| Compound | System | Theory | Remark | Mean length of the bonds involved in the stretch [Å] |
|---|---|---|---|---|
| amorphous SiO2 surface carrying 4.1 × 10¹⁴ OH/cm² | band of the Si-O stretch of OH bonded to Si (2 modes per cell) at the reacting site after the step O-H* + Si(nPr)(OMe)3 → O-Si(nPr)(OMe)2* + MeOH, 1.5 nm² cell | PBEsol | one small patch, and a learned potential made the glass; another conformer than in r2SCAN+rVV10; the product may have lower forms | 1.624 |